First-principles data

Pb2Zn3S4Se (space group R3m) by DFT (LDA) (remark: doubtful: the gap is so narrow that the bands may be inverted) => hole mass (harmonic mean over directions) 0.790 m_e
GdCo5 (space group P6/mmm) by LAK => theoretical band gap 0.0 eV